Compound; Symmetry; System; Functional; Remark; Mean electron mass [electron masses]
half-Heusler TiPtGe; F-43m; +2.4% biaxial strain in the (110) plane; DFT-r2SCAN; doubtful; 0.55